Relaxed structures from a DFT study of these cases, among others:
- the reaction HBr(g) → HBr(surface, split or whole) on initially bare α-Al2O3(0001), after adsorbing 0.7 HBr per nm²
- the reaction HBr(g) → HBr(surface, split or whole) on initially bare α-Al2O3(0001), after adsorbing 2.9 HBr per nm²
- the removal of one surface atom as AlBr3(g) on initially bare α-Al2O3(0001), after adsorbing 2.9 HBr per nm²
- the removal of one surface atom as H2O(g) on initially bare α-Al2O3(0001), after adsorbing 2.9 HBr per nm²
- the reaction HBr(g) → HBr(surface, split or whole) on initially bare α-Al2O3(0001), after adsorbing 5.1 HBr per nm²
- the removal of one surface atom as AlBr3(g) on initially bare α-Al2O3(0001), after adsorbing 5.1 HBr per nm²
- the removal of one surface atom as H2O(g) on initially bare α-Al2O3(0001), after adsorbing 5.1 HBr per nm²
- the reaction HBr(g) → HBr(surface, split or whole) on initially bare α-Al2O3(0001), after adsorbing 7.3 HBr per nm²

They can include metastable forms and reference structures, such as a clean host or a free molecule. Learned potentials proposed many of the starting structures, and made any amorphous part.

The starting surface (56 Al and 84 O atoms), relaxed in r2SCAN+rVV10 with the first 35 atoms held:
140
Lattice="12.5758 0 0 -6.2879 10.891 0 0 0 26" pbc="T T F"
Al 0.001 0 2
Al 8.085 1.556 2
Al 3.594 3.112 2
Al -0.897 4.668 2
Al 7.187 6.224 2
Al 2.696 7.78 2
Al -1.796 9.335 2
O 11.002 0.59 2.137
O 1.299 1.069 2.137
O 3.871 1.453 2.137
O 6.511 2.146 2.137
O 9.383 2.625 2.137
O -0.621 3.009 2.137
O 2.019 3.702 2.137
O 4.892 4.181 2.137
O 7.464 4.565 2.137
O -2.472 5.258 2.137
O 0.401 5.737 2.137
O 2.972 6.121 2.137
O 5.612 6.814 2.137
O -4.091 7.293 2.137
O -1.519 7.677 2.137
O 1.121 8.369 2.137
O 3.994 8.848 2.137
O 6.565 9.233 2.137
O -3.37 9.925 2.137
O -0.498 10.404 2.137
O 2.074 10.789 2.137
Al 5.391 1.038 3.002
Al 0.899 2.594 3.002
Al 8.984 4.149 3.002
Al 4.492 5.705 3.002
Al 0.001 7.261 3.002
Al -4.491 8.817 3.002
Al 3.594 10.373 3.002
Al 2.696 0.519 3.284
Al 10.78 2.075 3.284
Al 6.289 3.631 3.284
Al 1.798 5.186 3.283
Al -2.694 6.742 3.284
Al 5.391 8.298 3.284
Al 0.899 9.854 3.284
O 4.277 0.062 4.282
O 6.792 0.561 4.282
O 9.594 0.934 4.281
O -0.214 1.618 4.281
O 2.301 2.117 4.281
O 5.102 2.49 4.281
O 7.87 3.174 4.281
O 10.385 3.673 4.281
O 0.611 4.045 4.281
O 3.379 4.73 4.281
O 5.894 5.229 4.281
O 8.696 5.601 4.282
O -1.112 6.286 4.281
O 1.402 6.785 4.281
O 4.204 7.157 4.281
O 6.972 7.842 4.281
O -3.089 8.341 4.282
O -0.287 8.713 4.281
O 2.481 9.397 4.282
O 4.995 9.896 4.281
O -4.778 10.269 4.281
Al 0.001 0 5.177
Al 8.085 1.557 5.176
Al 3.594 3.112 5.176
Al -0.897 4.668 5.176
Al 7.187 6.224 5.177
Al 2.695 7.779 5.176
Al -1.795 9.335 5.177
Al 5.39 1.038 5.583
Al 0.899 2.593 5.584
Al 8.984 4.15 5.583
Al 4.492 5.705 5.583
Al 0.001 7.261 5.583
Al -4.49 8.817 5.583
Al 3.594 10.373 5.583
O 8.373 0.104 6.479
O 11.175 0.477 6.479
O 1.114 0.976 6.478
O 3.882 1.66 6.478
O 6.684 2.033 6.478
O 9.199 2.532 6.478
O -0.609 3.216 6.478
O 2.193 3.589 6.478
O 4.707 4.088 6.478
O 7.475 4.772 6.478
O -2.299 5.145 6.478
O 0.216 5.643 6.478
O 2.984 6.328 6.478
O 5.786 6.701 6.478
O 8.301 7.199 6.479
O -1.507 7.884 6.478
O 1.294 8.256 6.478
O 3.809 8.755 6.479
O 6.577 9.44 6.478
O -3.197 9.812 6.479
O -0.682 10.311 6.478
Al 2.696 0.519 7.476
Al 10.78 2.075 7.475
Al 6.289 3.631 7.476
Al 1.798 5.186 7.475
Al -2.694 6.742 7.476
Al 5.391 8.299 7.476
Al 0.899 9.854 7.476
Al 0.001 0.001 7.758
Al 8.085 1.557 7.758
Al 3.594 3.112 7.757
Al -0.897 4.668 7.757
Al 7.187 6.224 7.758
Al 2.696 7.78 7.757
Al -1.796 9.336 7.758
O 6.965 0.448 8.623
O 9.605 1.141 8.623
O -0.399 1.525 8.623
O 2.474 2.004 8.623
O 5.114 2.697 8.623
O 7.686 3.081 8.623
O -2.017 3.56 8.623
O 0.622 4.252 8.623
O 3.194 4.636 8.623
O 6.067 5.116 8.623
O 8.707 5.808 8.623
O -1.297 6.192 8.623
O 1.576 6.671 8.623
O 4.215 7.364 8.623
O 6.787 7.748 8.623
O -2.915 8.227 8.623
O -0.276 8.92 8.623
O 2.296 9.304 8.623
O 5.169 9.783 8.623
O -4.767 10.476 8.623
O -2.195 10.86 8.623
Al 5.391 1.038 8.762
Al 0.899 2.594 8.764
Al 8.984 4.149 8.763
Al 4.492 5.705 8.762
Al 0.001 7.261 8.763
Al -4.49 8.817 8.76
Al 3.594 10.373 8.758

The surface at one coverage (56 Al, 1 Br, 1 H and 84 O atoms), relaxed in r2SCAN+rVV10 with the first 35 atoms held:
142
Lattice="12.5758 0 0 -6.2879 10.891 0 0 0 26" pbc="T T F"
Al 0.001 0 2
Al 8.085 1.556 2
Al 3.594 3.112 2
Al -0.897 4.668 2
Al 7.187 6.224 2
Al 2.696 7.78 2
Al -1.796 9.335 2
O 11.002 0.59 2.137
O 1.299 1.069 2.137
O 3.871 1.453 2.137
O 6.511 2.146 2.137
O 9.383 2.625 2.137
O -0.621 3.009 2.137
O 2.019 3.702 2.137
O 4.892 4.181 2.137
O 7.464 4.565 2.137
O -2.472 5.258 2.137
O 0.401 5.737 2.137
O 2.972 6.121 2.137
O 5.612 6.814 2.137
O -4.091 7.293 2.137
O -1.519 7.677 2.137
O 1.121 8.369 2.137
O 3.994 8.848 2.137
O 6.565 9.233 2.137
O -3.37 9.925 2.137
O -0.498 10.404 2.137
O 2.074 10.789 2.137
Al 5.391 1.038 3.002
Al 0.899 2.594 3.002
Al 8.984 4.149 3.002
Al 4.492 5.705 3.002
Al 0.001 7.261 3.002
Al -4.491 8.817 3.002
Al 3.594 10.373 3.002
Al 2.696 0.518 3.283
Al 10.781 2.071 3.28
Al 6.286 3.631 3.284
Al 1.8 5.187 3.283
Al -2.694 6.746 3.284
Al 5.389 8.3 3.285
Al 0.899 9.851 3.284
O 4.277 0.062 4.282
O 6.789 0.556 4.279
O 9.591 0.94 4.281
O -0.211 1.623 4.275
O 2.304 2.118 4.28
O 5.105 2.487 4.28
O 7.875 3.172 4.286
O 10.385 3.676 4.288
O 0.617 4.048 4.276
O 3.384 4.726 4.28
O 5.904 5.224 4.29
O 8.693 5.598 4.287
O -1.121 6.282 4.288
O 1.398 6.782 4.281
O 4.206 7.149 4.274
O 6.97 7.845 4.278
O -3.091 8.341 4.28
O -0.292 8.71 4.281
O 2.475 9.402 4.282
O 4.993 9.899 4.277
O -4.779 10.272 4.279
Al -0.001 0.003 5.171
Al 8.077 1.542 5.162
Al 3.601 3.112 5.178
Al -0.883 4.671 5.175
Al 7.186 6.239 5.182
Al 2.698 7.777 5.173
Al -1.799 9.335 5.179
Al 5.382 1.03 5.59
Al 0.919 2.592 5.576
Al 8.982 4.148 5.551
Al 4.491 5.704 5.59
Al -0.001 7.267 5.592
Al -4.498 8.826 5.589
Al 3.591 10.359 5.615
O 3.806 8.723 6.441
O 8.38 0.132 6.493
O 11.173 0.499 6.451
O 1.106 0.982 6.478
O 3.875 1.661 6.478
O 6.683 2.032 6.467
O 9.208 2.53 6.499
O -0.599 3.229 6.451
O 2.195 3.592 6.477
O 4.711 4.081 6.479
O 7.507 4.747 6.518
O -2.33 5.125 6.517
O 0.202 5.639 6.479
O 2.978 6.319 6.475
O 5.791 6.695 6.478
O 8.292 7.204 6.47
O -1.518 7.884 6.481
O 1.291 8.26 6.473
O 6.563 9.449 6.467
O -3.2 9.819 6.476
O -0.68 10.308 6.483
Al 10.832 2.085 7.365
Al 2.679 0.517 7.476
Al 6.276 3.622 7.49
Al 1.798 5.19 7.476
Al -2.706 6.769 7.49
Al 5.363 8.321 7.474
Al 0.92 9.847 7.499
Al 8.046 1.533 7.729
Al 2.695 7.796 7.749
Al 3.588 3.109 7.76
Al -0.899 4.668 7.774
Al 7.168 6.251 7.771
Al -1.794 9.345 7.76
Al 6.246 10.878 7.761
Al 8.965 4.181 8.477
O 6.956 0.447 8.633
O -0.429 1.534 8.602
O 2.465 2.002 8.626
O 5.109 2.687 8.628
O 7.703 3.052 8.611
O 10.53 3.51 8.587
O 0.615 4.239 8.624
O 3.192 4.634 8.626
O 6.059 5.116 8.622
O 8.696 5.842 8.619
O -1.3 6.193 8.629
O 1.57 6.673 8.614
O 4.207 7.363 8.624
O 6.771 7.772 8.623
O -2.928 8.249 8.626
O -0.279 8.918 8.63
O 2.321 9.323 8.59
O 5.106 9.793 8.575
O -4.794 10.485 8.622
O -2.207 10.862 8.628
O 9.605 1.07 8.711
Al 5.38 1.03 8.81
Al 0.89 2.58 8.785
Al 4.485 5.707 8.795
Al 0 7.262 8.802
Al -4.504 8.832 8.808
Al 3.607 10.209 9.31
H 9.761 1.654 9.47
Br 3.619 10.466 11.578

The surface at one coverage (56 Al, 4 Br, 4 H and 84 O atoms), relaxed in r2SCAN+rVV10 with the first 35 atoms held:
148
Lattice="12.5758 0 0 -6.2879 10.891 0 0 0 26" pbc="T T F"
Al 0.001 0 2
Al 8.085 1.556 2
Al 3.594 3.112 2
Al -0.897 4.668 2
Al 7.187 6.224 2
Al 2.696 7.78 2
Al -1.796 9.335 2
O 11.002 0.59 2.137
O 1.299 1.069 2.137
O 3.871 1.453 2.137
O 6.511 2.146 2.137
O 9.383 2.625 2.137
O -0.621 3.009 2.137
O 2.019 3.702 2.137
O 4.892 4.181 2.137
O 7.464 4.565 2.137
O -2.472 5.258 2.137
O 0.401 5.737 2.137
O 2.972 6.121 2.137
O 5.612 6.814 2.137
O -4.091 7.293 2.137
O -1.519 7.677 2.137
O 1.121 8.369 2.137
O 3.994 8.848 2.137
O 6.565 9.233 2.137
O -3.37 9.925 2.137
O -0.498 10.404 2.137
O 2.074 10.789 2.137
Al 5.391 1.038 3.002
Al 0.899 2.594 3.002
Al 8.984 4.149 3.002
Al 4.492 5.705 3.002
Al 0.001 7.261 3.002
Al -4.491 8.817 3.002
Al 3.594 10.373 3.002
Al 2.703 0.52 3.284
Al 10.785 2.084 3.28
Al 6.284 3.637 3.284
Al 1.795 5.18 3.286
Al -2.696 6.743 3.285
Al 5.395 8.288 3.281
Al 0.89 9.853 3.279
O 4.293 0.059 4.273
O 6.816 0.553 4.292
O 9.587 0.927 4.291
O -0.227 1.603 4.299
O 2.288 2.112 4.28
O 5.117 2.485 4.271
O 7.862 3.183 4.272
O 10.377 3.668 4.276
O 0.598 4.036 4.279
O 3.377 4.746 4.276
O 5.89 5.244 4.276
O 8.692 5.6 4.273
O -1.118 6.28 4.279
O 1.393 6.769 4.275
O 4.196 7.181 4.294
O 6.97 7.855 4.278
O -3.084 8.342 4.279
O -0.28 8.707 4.274
O 2.49 9.389 4.292
O 4.998 9.903 4.294
O -4.765 10.272 4.274
Al 8.071 1.593 5.162
Al 3.6 3.122 5.164
Al -0.909 4.66 5.18
Al 7.184 6.234 5.179
Al 2.667 7.743 5.165
Al -1.783 9.335 5.178
Al -6.245 10.883 5.156
Al 3.595 10.368 5.488
Al 5.394 1.038 5.614
Al 0.906 2.607 5.626
Al 8.962 4.184 5.591
Al 4.498 5.699 5.632
Al -0.029 7.232 5.592
Al -4.454 8.799 5.614
O 3.865 1.677 6.411
O 9.176 2.533 6.44
O 2.208 3.61 6.443
O 4.712 4.061 6.436
O 8.294 7.169 6.445
O 1.296 8.236 6.443
O 11.118 0.459 6.547
O 1.079 0.95 6.517
O 6.721 1.988 6.498
O -0.638 3.192 6.472
O 7.449 4.771 6.473
O -2.302 5.14 6.48
O 0.213 5.622 6.473
O 2.999 6.381 6.506
O 5.779 6.741 6.463
O -1.518 7.89 6.47
O 6.608 9.473 6.471
O -3.188 9.847 6.456
O -0.661 10.298 6.465
O 8.429 0.049 6.559
O 3.829 8.838 6.575
Al 2.77 0.568 7.388
Al 10.722 2.136 7.404
Al 5.493 8.306 7.44
Al 0.85 9.774 7.412
Al 6.243 3.638 7.505
Al 1.806 5.155 7.505
Al -2.723 6.759 7.479
Al 3.587 3.117 7.741
Al -6.254 10.85 7.745
Al 8.078 1.608 7.762
Al -0.883 4.659 7.77
Al 7.149 6.215 7.77
Al 2.645 7.748 7.77
Al -1.844 9.356 7.784
Al 3.581 10.357 8.092
O 4.094 0.022 8.568
O 9.624 1.125 8.566
O 2.417 1.984 8.555
O 5.099 2.646 8.574
O 7.688 3.097 8.639
O -2.036 3.546 8.618
O 0.627 4.21 8.591
O 3.214 4.645 8.593
O 5.999 5.124 8.58
O 8.682 5.813 8.634
O -1.315 6.182 8.628
O 1.535 6.67 8.637
O 6.807 7.771 8.59
O -2.967 8.235 8.576
O -0.292 8.914 8.617
O 2.276 9.318 8.582
O 5.151 9.781 8.583
O 6.91 0.466 8.721
O -0.338 1.53 8.727
O 4.211 7.312 8.737
O -4.755 10.391 8.757
Al 8.977 4.17 8.871
Al -0.038 7.255 8.875
Al 5.222 1.099 9.328
Al 1.04 2.711 9.315
Al 4.502 5.528 9.344
Al -4.462 8.614 9.352
H 1.716 0.051 9.538
H 7.343 0.073 9.499
H 11.669 1.35 9.496
H 4.333 7.874 9.522
Br 0.907 2.381 11.549
Br 5.446 0.956 11.57
Br 4.472 5.79 11.586
Br -4.465 8.822 11.596

The surface at one coverage (56 Al, 7 Br, 7 H and 84 O atoms), relaxed in r2SCAN+rVV10 with the first 35 atoms held:
154
Lattice="12.5758 0 0 -6.2879 10.891 0 0 0 26" pbc="T T F"
Al 0.001 0 2
Al 8.085 1.556 2
Al 3.594 3.112 2
Al -0.897 4.668 2
Al 7.187 6.224 2
Al 2.696 7.78 2
Al -1.796 9.335 2
O 11.002 0.59 2.137
O 1.299 1.069 2.137
O 3.871 1.453 2.137
O 6.511 2.146 2.137
O 9.383 2.625 2.137
O -0.621 3.009 2.137
O 2.019 3.702 2.137
O 4.892 4.181 2.137
O 7.464 4.565 2.137
O -2.472 5.258 2.137
O 0.401 5.737 2.137
O 2.972 6.121 2.137
O 5.612 6.814 2.137
O -4.091 7.293 2.137
O -1.519 7.677 2.137
O 1.121 8.369 2.137
O 3.994 8.848 2.137
O 6.565 9.233 2.137
O -3.37 9.925 2.137
O -0.498 10.404 2.137
O 2.074 10.789 2.137
Al 5.391 1.038 3.002
Al 0.899 2.594 3.002
Al 8.984 4.149 3.002
Al 4.492 5.705 3.002
Al 0.001 7.261 3.002
Al -4.491 8.817 3.002
Al 3.594 10.373 3.002
Al 2.695 0.517 3.28
Al 10.779 2.076 3.282
Al 6.291 3.629 3.281
Al 1.795 5.186 3.283
Al -2.691 6.741 3.279
Al 5.39 8.299 3.283
Al 0.899 9.856 3.28
O 4.271 0.072 4.275
O 6.788 0.564 4.272
O 9.596 0.929 4.279
O -0.207 1.616 4.278
O 2.3 2.107 4.285
O 5.099 2.485 4.278
O 7.863 3.183 4.272
O 10.387 3.675 4.273
O 0.621 4.04 4.283
O 3.379 4.732 4.289
O 5.891 5.229 4.289
O 8.698 5.606 4.275
O -1.106 6.284 4.272
O 1.403 6.787 4.279
O 4.209 7.157 4.29
O 6.976 7.843 4.281
O -3.098 8.331 4.274
O -0.274 8.71 4.274
O 2.477 9.398 4.276
O 4.989 9.892 4.287
O -4.782 10.272 4.282
Al 3.596 3.105 5.146
Al 7.194 6.227 5.15
Al 2.69 7.785 5.145
Al -1.794 9.333 5.144
Al 8.073 1.561 5.164
Al -0.892 4.671 5.169
Al 6.285 10.888 5.16
Al 5.386 1.041 5.61
Al 0.888 2.583 5.606
Al 8.999 4.15 5.595
Al 4.499 5.703 5.622
Al 0.007 7.257 5.609
Al -4.489 8.804 5.609
Al 3.593 10.398 5.61
O 9.178 2.503 6.413
O -1.518 7.898 6.421
O -3.179 9.809 6.422
O -0.696 10.29 6.42
O 8.35 0.085 6.458
O 11.226 0.508 6.461
O 1.122 0.985 6.519
O 3.871 1.681 6.521
O 6.68 2.039 6.464
O -0.626 3.212 6.456
O 2.215 3.554 6.472
O 4.737 4.046 6.463
O 7.496 4.8 6.465
O -2.293 5.165 6.452
O 0.233 5.63 6.457
O 2.945 6.328 6.463
O 5.811 6.738 6.469
O 8.286 7.176 6.517
O 1.323 8.248 6.515
O 3.776 8.761 6.477
O 6.567 9.429 6.463
Al 2.718 0.445 7.385
Al 10.715 2.106 7.358
Al 6.377 3.64 7.402
Al 1.786 5.122 7.382
Al -2.641 6.774 7.387
Al 5.34 8.339 7.403
Al 0.832 9.871 7.374
Al 3.614 3.161 7.703
Al 7.157 6.19 7.715
Al 2.738 7.751 7.708
Al -1.794 9.327 7.731
Al -6.248 10.858 7.739
Al 8.094 1.516 7.769
Al -0.921 4.668 7.766
O 9.673 1.081 8.538
O 4.111 0 8.561
O 6.956 0.399 8.576
O 7.711 3.075 8.568
O 10.526 3.527 8.556
O 0.64 4.255 8.561
O 3.212 4.681 8.554
O 6.02 5.097 8.555
O -1.311 6.218 8.566
O 4.253 7.321 8.558
O -2.946 8.215 8.564
O -0.251 8.886 8.559
O 5.161 9.792 8.57
O -4.72 10.469 8.574
O 5.117 2.615 8.729
O 8.697 5.719 8.719
O 1.518 6.719 8.727
O 6.867 7.77 8.738
O 2.358 9.297 8.748
O -0.32 1.562 8.765
O 2.457 2.068 8.769
Al 4.498 5.699 9.194
Al 5.452 0.825 9.303
Al 9.016 3.945 9.318
Al -0.203 7.313 9.299
Al -4.328 8.955 9.313
Al 3.711 10.432 9.288
Al 0.893 2.794 9.406
H 11.671 1.416 9.531
H 2.876 1.622 9.528
H 5.288 3.14 9.533
H 8.843 6.244 9.526
H 1.892 6.322 9.535
H 6.333 7.65 9.546
H 1.788 9.156 9.525
Br 5.204 1.092 11.525
Br 4.485 5.676 11.456
Br 0.13 7.353 11.525
Br -4.465 8.693 11.541
Br 3.751 10.547 11.53
Br 0.893 2.672 11.631
Br 9.033 4.183 11.552

The surface at one coverage (56 Al, 10 Br, 10 H and 84 O atoms), relaxed in r2SCAN+rVV10 with the first 35 atoms held:
160
Lattice="12.5758 0 0 -6.2879 10.891 0 0 0 26" pbc="T T F"
Al 0.001 0 2
Al 8.085 1.556 2
Al 3.594 3.112 2
Al -0.897 4.668 2
Al 7.187 6.224 2
Al 2.696 7.78 2
Al -1.796 9.335 2
O 11.002 0.59 2.137
O 1.299 1.069 2.137
O 3.871 1.453 2.137
O 6.511 2.146 2.137
O 9.383 2.625 2.137
O -0.621 3.009 2.137
O 2.019 3.702 2.137
O 4.892 4.181 2.137
O 7.464 4.565 2.137
O -2.472 5.258 2.137
O 0.401 5.737 2.137
O 2.972 6.121 2.137
O 5.612 6.814 2.137
O -4.091 7.293 2.137
O -1.519 7.677 2.137
O 1.121 8.369 2.137
O 3.994 8.848 2.137
O 6.565 9.233 2.137
O -3.37 9.925 2.137
O -0.498 10.404 2.137
O 2.074 10.789 2.137
Al 5.391 1.038 3.002
Al 0.899 2.594 3.002
Al 8.984 4.149 3.002
Al 4.492 5.705 3.002
Al 0.001 7.261 3.002
Al -4.491 8.817 3.002
Al 3.594 10.373 3.002
Al 2.696 0.52 3.281
Al 10.781 2.077 3.282
Al 6.286 3.629 3.281
Al 1.796 5.188 3.28
Al -2.693 6.742 3.281
Al 5.388 8.299 3.283
Al 0.899 9.853 3.278
O 4.275 0.064 4.279
O 6.794 0.554 4.274
O 9.607 0.933 4.279
O -0.218 1.615 4.284
O 2.294 2.116 4.275
O 5.099 2.485 4.275
O 7.872 3.183 4.288
O 10.379 3.677 4.278
O 0.62 4.044 4.268
O 3.375 4.731 4.278
O 5.892 5.224 4.278
O 8.688 5.6 4.283
O -1.119 6.294 4.272
O 1.401 6.79 4.265
O 4.213 7.158 4.28
O 6.967 7.844 4.303
O -3.098 8.326 4.287
O -0.287 8.713 4.263
O 2.487 9.407 4.279
O 5 9.902 4.287
O -4.782 10.26 4.289
Al 8.092 1.553 5.149
Al 7.181 6.208 5.146
Al -1.788 9.327 5.148
Al 0.005 0.003 5.159
Al 3.588 3.111 5.157
Al -0.888 4.679 5.15
Al 2.692 7.783 5.16
Al 5.377 1.03 5.603
Al 0.906 2.611 5.604
Al 8.986 4.139 5.618
Al 4.462 5.708 5.606
Al 0.019 7.262 5.601
Al -4.508 8.808 5.626
Al 3.601 10.377 5.607
O 6.696 2.035 6.416
O -0.629 3.236 6.415
O 4.722 4.088 6.444
O 0.2 5.63 6.431
O 2.949 6.353 6.44
O 1.294 8.296 6.438
O -3.187 9.81 6.431
O 8.391 0.144 6.471
O 11.174 0.477 6.528
O 1.127 0.969 6.465
O 3.838 1.686 6.454
O 9.206 2.489 6.471
O 2.205 3.581 6.497
O 7.461 4.79 6.515
O -2.321 5.18 6.457
O 5.803 6.679 6.482
O 8.298 7.167 6.511
O -1.483 7.926 6.471
O 3.827 8.76 6.46
O 6.536 9.448 6.518
O -0.677 10.281 6.456
Al 2.732 0.486 7.353
Al 10.828 2.128 7.381
Al 6.272 3.564 7.378
Al -2.621 6.788 7.369
Al 5.351 8.247 7.391
Al 0.934 9.898 7.369
Al 1.767 5.206 7.477
Al 0.012 0.056 7.736
Al 8.021 1.567 7.727
Al 3.613 3.195 7.732
Al -0.931 4.69 7.725
Al 7.184 6.229 7.709
Al 2.654 7.78 7.735
Al -1.842 9.385 7.735
O 4.105 0.053 8.535
O 5.113 2.687 8.547
O 7.68 3.131 8.55
O 10.501 3.544 8.524
O 2.267 9.334 8.528
O -4.732 10.484 8.537
O 6.896 0.438 8.556
O -0.39 1.572 8.605
O 0.582 4.26 8.569
O 3.196 4.696 8.586
O -1.33 6.222 8.571
O 1.511 6.696 8.573
O 4.206 7.381 8.575
O 6.783 7.758 8.619
O -2.942 8.203 8.565
O 5.973 5.155 8.703
H -3.843 8.548 8.659
O -0.315 8.859 8.736
O 9.557 1.083 8.788
O 2.412 2.091 8.793
O 8.631 5.734 8.817
O 5.123 9.854 8.794
Al 5.392 1.084 9.191
Al 0.731 2.709 9.263
Al 9.012 3.992 9.275
Al 4.29 5.807 9.307
Al -0.009 7.088 9.286
Al 3.406 10.245 9.397
H 6.325 4.705 9.489
H 6.496 7.638 9.533
H -0.16 9.408 9.525
H -4.572 10.553 9.489
H 9.665 1.629 9.597
H 2.889 1.77 9.581
H 8.776 6.335 9.591
H 5.631 9.649 9.604
Br 5.117 1.02 11.444
Br 9.126 3.388 11.45
Br 4.725 5.86 11.529
Br 0.871 3.164 11.571
H -2.307 7.187 11.647
Br -0.032 7.242 11.563
Br 3.317 10.168 11.618
Br -5.453 10.302 11.625
Br -3.76 7.107 11.771
Al 0.732 1.203 13.118
Br 11.342 1.458 14.159
Br 2.597 1.361 14.348

The surface at one coverage (56 Al, 10 Br, 10 H and 84 O atoms), relaxed in r2SCAN+rVV10 with the first 35 atoms held:
160
Lattice="12.5758 0 0 -6.2879 10.891 0 0 0 26" pbc="T T F"
Al 0.001 0 2
Al 8.085 1.556 2
Al 3.594 3.112 2
Al -0.897 4.668 2
Al 7.187 6.224 2
Al 2.696 7.78 2
Al -1.796 9.335 2
O 11.002 0.59 2.137
O 1.299 1.069 2.137
O 3.871 1.453 2.137
O 6.511 2.146 2.137
O 9.383 2.625 2.137
O -0.621 3.009 2.137
O 2.019 3.702 2.137
O 4.892 4.181 2.137
O 7.464 4.565 2.137
O -2.472 5.258 2.137
O 0.401 5.737 2.137
O 2.972 6.121 2.137
O 5.612 6.814 2.137
O -4.091 7.293 2.137
O -1.519 7.677 2.137
O 1.121 8.369 2.137
O 3.994 8.848 2.137
O 6.565 9.233 2.137
O -3.37 9.925 2.137
O -0.498 10.404 2.137
O 2.074 10.789 2.137
Al 5.391 1.038 3.002
Al 0.899 2.594 3.002
Al 8.984 4.149 3.002
Al 4.492 5.705 3.002
Al 0.001 7.261 3.002
Al -4.491 8.817 3.002
Al 3.594 10.373 3.002
Al 2.696 0.52 3.288
Al 10.782 2.075 3.278
Al 6.286 3.632 3.279
Al 1.797 5.188 3.28
Al -2.693 6.742 3.28
Al 5.39 8.296 3.28
Al 0.901 9.853 3.284
O 4.275 0.066 4.293
O 6.781 0.565 4.291
O 9.606 0.94 4.283
O -0.212 1.613 4.281
O 2.296 2.109 4.288
O 5.106 2.489 4.291
O 7.867 3.175 4.273
O 10.381 3.662 4.27
O 0.615 4.037 4.274
O 3.38 4.729 4.269
O 5.892 5.217 4.271
O 8.695 5.598 4.273
O -1.118 6.295 4.278
O 1.399 6.786 4.271
O 4.206 7.157 4.269
O 6.979 7.848 4.277
O -3.086 8.342 4.286
O -0.293 8.713 4.285
O 2.481 9.403 4.273
O 4.995 9.904 4.277
O -4.767 10.269 4.295
Al 8.084 1.563 5.146
Al 0.004 0.003 5.151
Al 3.588 3.113 5.157
Al -0.897 4.657 5.15
Al 7.186 6.22 5.154
Al 2.695 7.781 5.162
Al -1.799 9.341 5.152
Al 5.391 1.051 5.638
Al 0.909 2.593 5.621
Al 8.98 4.151 5.59
Al 4.484 5.703 5.591
Al -0.001 7.256 5.603
Al -4.488 8.814 5.619
Al 3.606 10.377 5.603
O 8.36 0.133 6.416
O -2.268 5.124 6.416
O 0.211 5.611 6.419
O 2.971 6.33 6.442
O 5.821 6.687 6.405
O 1.293 8.268 6.447
O 3.817 8.749 6.444
O 11.199 0.479 6.514
O 1.101 0.967 6.507
O 3.87 1.66 6.481
O 6.7 2.079 6.51
O 9.165 2.535 6.471
O -0.618 3.188 6.462
O 2.229 3.612 6.46
O 4.679 4.082 6.477
O 7.475 4.767 6.466
O 8.338 7.185 6.461
O -1.518 7.901 6.519
O 6.532 9.447 6.456
O -3.185 9.8 6.516
O -0.673 10.28 6.487
Al 5.384 8.214 7.337
Al 0.964 9.866 7.345
Al 10.723 2.101 7.397
Al 6.249 3.71 7.394
Al 1.767 5.216 7.361
Al -2.661 6.645 7.36
Al 2.678 0.533 7.513
Al 8.095 1.548 7.721
Al 3.6 3.057 7.727
Al -0.847 4.639 7.744
Al -1.794 9.353 7.711
Al -6.258 10.866 7.706
Al 7.223 6.238 7.753
Al 2.702 7.778 7.766
O 4.257 7.364 8.538
O 6.785 7.808 8.524
O 2.273 9.335 8.549
O 6.958 0.418 8.581
H 6.054 0.774 8.63
O 9.62 1.102 8.557
O 2.451 2.03 8.615
O 5.173 2.695 8.586
O -2.008 3.547 8.563
O 0.702 4.215 8.56
O 6.068 5.14 8.58
O 8.759 5.803 8.566
O -1.266 6.213 8.556
O 1.568 6.645 8.555
O -4.788 10.423 8.623
O -2.158 10.869 8.591
O -0.359 1.534 8.735
O 3.293 4.679 8.698
O -0.293 8.838 8.727
O 5.087 9.841 8.72
O 7.8 3.115 8.784
O -2.945 8.265 8.786
Al 9.163 4.268 9.24
Al 0.995 2.667 9.308
Al 4.649 5.856 9.287
Al 0.069 7.061 9.292
Al -4.622 8.829 9.28
Al 3.389 10.419 9.294
H 3.997 0.09 9.548
H 11.671 1.379 9.528
H 5.208 2.925 9.523
H 2.747 4.608 9.501
H -2.533 7.788 9.528
H -0.127 9.419 9.491
H 5.432 9.392 9.512
H 7.335 2.85 9.621
Br 9.627 4.554 11.533
Br 4.351 5.735 11.514
Br -0.123 7.287 11.528
Br -4.856 8.565 11.537
Br 3.69 10.45 11.524
Br 6.615 2.385 11.633
Br 0.853 2.679 11.554
H -3.185 9.974 11.894
Br -2.049 10.887 11.873
Al 8.006 3.536 13.124
Br 7.055 5.287 14.146
Br 9.243 2.135 14.357
